Q: What does r2SCAN meta-GGA give for Ca2MnPd3As4 [P-4m2]?
A: The n(As 4p) per atom summed over filled states is 3.9 and the centroid of the occupied As 4p PDOS (EF = 0) is -3.69 eV.